Within PBEsol, Ta substituting for Ti in Ti3Ni2Au3 (P-62m) (1 in 9) (remark: doubtful: the average over energy may be far from the value at the Fermi level itself, and can even change the other way) is found to have an electronic density of states near the Fermi level (within about 0.4 eV) of 0.903 states/eV per atom.

Al-site Sn (Sn_Al) in Al2Na2SSe3 (C2, No. 5) (1 in 8) was studied in HSE06, where its substitution energy E_sub equals 2.67 eV.

Within HSE06, a neutral native Ag interstitial (Ag_i) in KAgHfF6 (potassium silver hafnium fluoride) (P312, No. 149) (27-atom cell) is found to have a calculated max. energy gap near EF of 3.031 eV, a calculated energy separation between the highest filled and lowest empty states of 1.012 eV, a net μ_spin per cell of 1 μB and a highest spin magnetic moment among all atomic sites of 0.232 μB.

Within PBEsol+DMFT, SrNbO3 (strontium niobium oxide) (I4/mcm, No. 140) is found to have a largest local d moment surviving at long times in the paramagnet of 0.172 μB and a largest equal-time local magnetic moment of any d shell of 1.493 μB.

Ba2ZnAsSb (P21/m) was studied in N12 (remark: doubtful: it includes the strain energy of another functional's geometry), where its heat of formation equals -0.73 eV/atom.

The (001) surface of NiV2O6 (C2/c) (5.3 Å film) was studied in r2SCAN, where its ionization energy equals 8.19 eV.

Within PBEsol, Y2PtSi (yttrium platinum silicide) (P21/m, No. 11) is found to have a heat of formation of -1.05 eV/atom.

Within MS0, Cd6S4SeTe (C2, No. 5) (remark: doubtful: it includes the strain energy of another functional's geometry) is found to have an alloy formation enthalpy from the C2/c parent compounds Cd3S2Se and Cd3S2Te of 1.974 meV atom⁻¹.

Within PBEsol, a neutral H interstitial in Sr4RuFeO8 (Cmmm) (28-atom cell) (remark: doubtful: the cell isn't fully relaxed) is found to have an electronic density of states near the Fermi level (within about 0.4 eV) of 0.398 states/eV per atom, a degree of spin polarisation around EF of -3.97 %, a net μ_spin per cell of 8.298 μB and a highest spin magnetic moment among all atomic sites of 3.368 μB.

A neutral Co-on-C antisite in La2CoCuC (P4/mmm) (30-atom cell) was studied in SOGGA11, where its electronic density of states near the Fermi level (within about 0.4 eV) equals 0.694 states/eV per atom.

Within PBEsol, P substituting for S in LiAgAl2S4 (I-4) (1 in 16) is found to have a substitution energy E_sub of 2.54 eV.

Within PBEsol, a neutral Ni vacancy (next to 5 Co, 1 Ir and 6 Ni) in IrCo3Ni4 (C2/m) (32-atom cell) is found to have a mean outward relaxation of the nearest neighbours around the defect of -0.017 angstrom and a maximum atomic displacement in the host lattice of 0.038 angstrom.